| formula | symmetry | system | method | result |
|---|---|---|---|---|
| TiCuNiGa | F-43m | - | LAK | average DOS within approximately ±0.2 eV of the Fermi level 0.429 states/eV per atom; Fermi velocity averaged over the Fermi surface 3.292 10⁵ m/s |
| CoPt<sub>2</sub>Pd<sub>2</sub> | I4/mmm | pressure: 15 GPa | DFT (LDA) | magnetic moment per atom 0.55 μB per atom |